Computed values

[optB88-vdW on rev-vdW-DF2 geometries] bare Ag(111) substrate, ordered monolayer of the phosphonic acid C11H23O3P (R-PO(OH)2 → RPO3H* + ½ H2, R = undec-10-enyl), 3.47 molecules per nm², 1 per cell (remark: this kind of calculation missed its lab check; such changes were mostly too negative; noisy by about 0.05 eV): work function shift ΔΦ on coating = -0.35 eV
[PBEsol (partly with r2SCAN force constants) + T-matrix and Boltzmann transport] 3C-SiC [#216], fluorine substitutional on carbon (FC), charge +2, 1 unpaired electron, no free-carrier scattering, 1e20 defects/cm³ (remark: the same calculation in r2SCAN missed its lab check on dopants that give free carriers; the defect's scattering is probably a little low; leaves out scattering by the defect's spin or reorientation; from a small supercell, whose images affect the defect strongly; rough, as an atom is too loosely held to be harmonic): mean phonon-defect scattering rate at 2 THz (force-constant perturbation only) = 2.6 ns⁻¹, mean phonon-defect scattering rate at 3 THz (force-constant perturbation only) = 86 ns⁻¹, mean phonon-defect scattering rate at 4 THz (force-constant perturbation only) = 150 ns⁻¹, mean phonon-defect scattering rate at 6 THz (force-constant perturbation only) = 55 ns⁻¹, mean phonon-defect scattering rate at 8 THz (force-constant perturbation only) = 140 ns⁻¹, mean phonon-defect scattering rate at 12 THz (force-constant perturbation only) = 93 ns⁻¹